Calculated properties

Task: estimate the r2SCAN+rVV10 result for YInSc2Te2 in P4mm (remark: doubtful: it includes the strain energy of another functional's geometry).
Answer: mixing enthalpy with respect to P4/nmm YScTe and P4/nmm InScTe 70.10 meV per atom